Al8As7Bi (space group Pmm2) by HSE06@PBE → calculated largest gap near E_F 1.152 eV, calculated gap between the highest occupied and lowest unoccupied levels 1.152 eV
Al6SbAs5 (space group P31m), (10-10) facet, 18.3 Å thick by revPBE (remark: doubtful: it includes the strain energy of another functional's geometry) → E_surf 0.54 J/m^2
cubic Laves phase Zn2Hf, zirconium-for-hafnium substitution, 1 of 8 replaced by PBEsol → unit-cell parameter a 7.233 Å, mean distance between the dopant and its 16 nearest neighbours 3.035 Å, ΔV_atom/V_atom 0.322 %
NiRuGe2 (space group P21) by SevenNet-l3i5 (machine-learned potential) → compression modulus 140 GPa